Simulation summary

| formula | space group | case | functional | result |
|---|---|---|---|---|
| hafnium zirconium selenide Hf2ZrSe6 | P-3m1 | -3% equibiaxial strain in (0001) | r²SCAN+rVV10 | computed E_gap 0.00 eV |
| barium monoferrite (BaFe2S4) | I4/m | +1.6% biaxial strain in the (001) plane | PBE | volume per atom 23.1 Å³ per atom |